Within EV93, a germanium dopant on a tin site (Ge_Sn) in In2Sn2Sr3 (space group Immm) (1 of 10 replaced) is found to have a density of states within about 0.4 eV of the Fermi level of 0.349 states/eV per atom.

A hafnium dopant on a vanadium site (Hf_V) in Si2Ta2V (space group P4/mbm) (1 of 6 replaced) was studied in r²SCAN, where its lattice constant a equals 6.537 Å, its lattice constant c equals 3.527 Å, its mean distance from the doped site to its 4 nearest neighbours equals 2.628 Å and its change in volume per atom equals 1.625 %.